DFT results

Formula, System, Method, Remark, Fraction of the band's vibrational character from the assigned motion [%]
clean Si(100)-p(2×2) with buckled dimers, "band of the N-C stretch of CH2 bonded to C and N (mixed with the N-C stretch of CH3 bonded to N; the higher in wavenumber of 2 such; 2 modes per cell) at the reacting site after the step Hf(NEtMe)4 → Hf(NEtMe)3* + NEtMe*, computational cell 1.2 nm² in area", r2SCAN+rVV10, the product may have lower forms, 45
amorphous InGaZnO4 with 6.9 OH per nm², "band of the skeletal bend at OH bonded to Ga and In (mixed with the skeletal bend at C bonded to three C and N; In-O stretch of OH bonded to Ga and In; one mode per cell) at the reacting site before the step O-H* + O-SiH2(NHtBu)* → (O)2SiH2* + tBuNH2 (earlier: SiH2(NHtBu)2 binds at O-H and loses NHtBu as tBuNH2), 1.2 nm² cell", r2SCAN+rVV10, "one small patch, and a learned potential made the glass; less sure, as it couples to atoms that were held", 23
β-Si3N4(0001) with 6.0 NH2 and 6.0 NH per nm², "band of the bend of NH bonded to two Si (mixed with the antisymmetric Si-N stretch of NH bonded to two Si; the 2nd highest in wavenumber of 3 such; one mode per cell) at the reacting site after the step N-H* + HfI4 → N-HfI3* + HI, 1.5 nm² cell", r2SCAN+rVV10, the product may have lower forms, 74
hydroxylated (101) face of α-cristobalite SiO2 with 4.9 OH nm⁻² present as single silanols, "band of the bend of OH bonded to In (mixed with the torsion of OH bonded to Si; the higher in wavenumber of 2 such; one mode per cell) at the reacting site after the step In-O-H* + HfCl4 → In-O-HfCl3* + HCl (earlier: InMe3 binds at O-H and loses Me as CH4, then H2O replaces the grafted group's Me with OH, releasing CH4 (twice)), computational cell 1.6 nm² in area", r2SCAN+rVV10, the product may have lower forms, 42